DFT results

r²SCAN+rVV10 run on α-cristobalite SiO2(101) with 4.9 single silanols per nm², reaction O-AlMe2* + glycol → O-AlMe(OCH2CH2OH)* + CH4 (co-reactant's ligand exchange; following O-H* + AlMe3 → O-AlMe2* + CH4; the grafted Al is bonded to one O and one OH of the surface), 1.63 nm² cell (remark: this method missed its lab check on barriers) finished: activation energy from the adsorbed state = 0.68 eV, E_TS relative to the separated reactants = -0.62 eV, backward activation energy from the adsorbed product complex = 1.24 eV
rev-vdW-DF2//r²SCAN+rVV10 run on β-Si3N4(0001) with 6.0 F and 6.0 NH per nm², etch step (*N)2(*NH)SiF + Cl(g) → (*N)2SiClF + *NH• (Cl• breaking the Si-N back bond (to *NH), from the Si side), 1.50 nm² cell (remark: r2SCAN+rVV10 missed its lab check on barriers; a higher saddle may lie on the way; a lower path may exist; any barrier to the etchant's arrival is left out; semilocal DFT tends to lower or remove radicals' barriers; the gas has taken charge in one state, which semilocal DFT tends to put too low; the saddle covers only a later part of the step; the saddle may be that of another motion) finished: activation energy from the adsorbed state = 4.21 eV, highest overall barrier between any state and a later state on the energy profile = 4.21 eV
HSE06-D3(BJ)//r²SCAN+rVV10 with a ωB97M-V cluster correction run on Ge(110), with one H on each top Ge atom, etch step (*Ge)(*GeH)2GeH + H2(g) → (*GeH)2GeH2 + *GeH (H2 breaking the Ge-Ge back bond), 1.36 nm² cell (remark: r2SCAN+rVV10 missed its lab check on barriers) finished: activation energy from the adsorbed state = 2.67 eV, barrier height relative to the separated reactants = 2.62 eV, reverse activation barrier = 2.06 eV
HSE06-D3(BJ)//r²SCAN+rVV10 with a ωB97M-V cluster correction run on Si0.5Ge0.5(100)-(2×1):H (one H per dimer atom), etch step (*Si)Ge(OH)3 + H2O(g) → *SiH + Ge(OH)4(g) (H2O breaking the last Ge-Si back bond; once the site has reacted with 2 H2O), at the Ge that starts bonded to O at 1.78, O at 1.79, O at 1.80 and Si at 2.39 Å, whose 2.39 Å bond breaks, 1.22 nm² cell (remark: r2SCAN+rVV10 missed its lab check on barriers; a lower path may exist; one random arrangement of the alloy) finished: activation energy from the adsorbed state = 2.12 eV, barrier height relative to the separated reactants = 1.69 eV
rev-vdW-DF2//r²SCAN+rVV10 run on otherwise saturated Cl/Si(001)-(2×1) surface, reaction Si3H8(g) → Si3H7* + H* (dissociative adsorption) at the two atoms of one dimer (bare Si and bare Si), 2.36 nm² cell (remark: r2SCAN+rVV10 missed its lab check on barriers) finished: activation energy from the adsorbed state = 0.29 eV, E_TS relative to the separated reactants = -0.46 eV, activation energy of the backward reaction = 1.88 eV, overall barrier height, max(E_j − E_i) over all states i and later states j = 0.29 eV